[hybrid DFT (HSE06)] α-Al2O3 (space group R-3c), interstitial Ag, with the pure elements as reservoirs (remark: a lower state may be missing; not checked against measurements): charge-state -1 formation energy (EF at the VB maximum) = 18.53 eV
[r²SCAN with HSE06 band edges] 3C-SiC, zinc dopant on a carbon site, dopant-favourable growth limit, (Δμ_Zn, Δμ_C) = (0, -0.59) eV with respect to the elements (remark: not converged with the cell's size; an unsure finite-size correction; not checked against measurements): charge-state +4 formation energy (EF at the VB maximum) = 2.86 eV, charge-state +3 formation energy (EF at the VB maximum) = 3.27 eV